First-principles data

## Ti3Pd5 in P4/mmm, +0.8% biaxial strain parallel to (110)
HSE12s results
calculated E_gap: 0.0 eV

## Ba4LiAg3P4 in Imm2
SCAN0 results
calculated E_gap: 1.8 eV